| compound | symmetry | case | functional | remark | result | lab value |
|---|---|---|---|---|---|---|
| CuZn<sub>3</sub>SbO<sub>6</sub> | R-3c | - | MACE-MPA-0 (machine-learned potential) | - | formation energy -1.22 eV per atom | - |
| WMoTe<sub>4</sub> | - | ultrathin sheet, uniaxial strain of +0.75% in the sheet plane, transverse to the shortest primitive vector | PET-OMat-S (machine-learned potential) | - | energy relative to the unstrained cell 0.427 meV/atom; uniaxial stress, positive in tension 0.532 N/m | - |
| CdCl2-type nickel(II) chloride | - | (0001) plane strained biaxially by -1.5% | PBE+D3(BJ) | - | magnetic moment 0.67 μB per atom | - |
| GeBi<sub>3</sub>SbSe<sub>7</sub> | P3m1 | - | rev-vdW-DF2 | - | density 6.928 g/cm³; mean distance to the nearest neighbour 2.869 Å; lattice constant a 4.114 Å; lattice constant c 22.47 Å; mean distance from the Se site to its first shell of neighbours 2.937 Å | - |
| tetragonal SrSnO3 | I4/mcm | - | PBE | doubtful: it includes the strain energy of another functional's geometry | energy relative to the Pm-3m structure -32.28 meV/atom | - |
| rocksalt titanium carbide | - | - | PET-OMAD-S (machine-learned potential) | - | formation energy -0.93 eV per atom | formation enthalpy = -185 kJ/mol, or -0.959 eV/atom (NaCl type, 298 K) |
| InGaSeTe | Cm | - | PET-OMAD-S+D3(BJ) (machine-learned potential) | without LO-TO splitting | highest zone-center phonon 255 cm⁻¹ | - |
| TiSiO<sub>4</sub> (titanium orthosilicate) | Cmmm | (001) plane strained biaxially by -1% | MACE-MPA-0+D3(BJ) (machine-learned potential) | - | energy relative to the unstrained cell 2.622 meV/atom; mean in-plane stress, positive in tension -4.694 GPa | - |
| MnFeNi | P3m1 | - | WC | - | calculated band gap 0.00 eV | - |
| InAlPSb | P3m1 | - | PBEsol | - | volume 26.9 Å³ per atom | - |
| MgCd<sub>3</sub>Zn<sub>3</sub>Se<sub>7</sub> | R3m | - | PET-OMat-S (machine-learned potential) | without LO-TO splitting | highest zone-center phonon 301 cm⁻¹ | - |
| Cr<sub>2</sub>S<sub>3</sub> (chromium sesquisulfide) | R-3 | fixed Cr<sub>2</sub>Se<sub>3</sub> cell | PBE | - | mean distance to the nearest neighbour 2.455 Å; mean distance from the S site to its 4 nearest neighbours 2.498 Å | - |
| WVO4 | P2/m | - | PBE | - | magnetic moment 0.00 μB per atom | - |
| perovskite rubidium manganese fluoride | Pm-3m | - | WC | - | largest spin moment on one atom 4.277 μB | - |
| HfZrSi<sub>2</sub>O<sub>8</sub> | Pm | - | SevenNet-l3i5 (machine-learned potential) | - | formation energy -2.94 eV per atom | - |
| bronze-phase titanium dioxide | - | +3% biaxial strain parallel to (001), zero out-of-plane strain | PBEsol | - | mean distance to the nearest neighbour 1.883 Å; shortest distance from Ti to its first shell of neighbours 1.779 Å; longest distance from Ti to its first shell of neighbours 2.161 Å | - |